Calculated properties

compound & case & functional & result \\
\hline
centrosymmetric orthorhombic (Pbcn) HfO$_{2}$ with Lu dopants on 12.5% and Nb dopants on 12.5% of the metal sites & fully relaxed, single Hf$_{24}$Lu$_{4}$Nb$_{4}$O$_{64}$ SQS & r²SCAN+rVV10 & mean Bader charge of Lu 2.23 e; mean Bader charge of Hf 2.74 e; mean Bader charge of Nb 2.90 e; mean Bader charge of O -1.35 e \\
t-HfO$_{2}$:Lu (P42/nmc) with 6.25% Lu on the cation sublattice and 1.56% charge-compensating V_O on the O sublattice & fully relaxed, single Hf$_{30}$Lu$_{2}$O$_{63}$ SQS & r²SCAN+rVV10 & mean Bader charge of Lu 2.24 e; mean Bader charge of Hf 2.74 e; mean Bader charge of O -1.37 e \\
polar orthorhombic (Pca21) Hf0.5Zr0.5O2 with Lu on 6.25% of the cation sites and Ta on 6.25% of the cation sites & stress-free, one quasi-random Hf14Zr14Lu2Ta2O64 cell & r²SCAN+rVV10 & mean Bader charge of Lu 2.22 e; mean Bader charge of Hf 2.73 e; mean Bader charge of Zr 2.69 e; mean Bader charge of Ta 3.04 e; mean Bader charge of O -1.35 e \\
monoclinic (P21/c) HfO2 with Lu on 3.12% of the cation sites and Ta on 3.12% of the cation sites & stress-free, one quasi-random Hf30LuTaO64 cell & r²SCAN+rVV10 & mean Bader charge of Lu 2.21 e; mean Bader charge of Hf 2.72 e; mean Bader charge of Ta 3.04 e; mean Bader charge of O -1.36 e \\
(Lu, Ta) co-doped monoclinic HfO$_{2}$ (P21/c) with 12.5% Lu and 12.5% Ta on the cation sites & fully relaxed, single Hf$_{24}$Lu$_{4}$Ta$_{4}$O$_{64}$ SQS & r²SCAN+rVV10 & mean Bader charge of Lu 2.21 e; mean Bader charge of Hf 2.72 e; mean Bader charge of Ta 3.03 e; mean Bader charge of O -1.35 e \\